DFT results

We ran DFT (PBEsol) on CoCu<sub>3</sub> in I4/mmm and found that its total magnetic moment per atom is 0.3 μB per atom. When MgCo6Ga6 in P6/mmm is calculated with DFT (PBEsol), the total magnetic moment per atom is 0.2 μB per atom.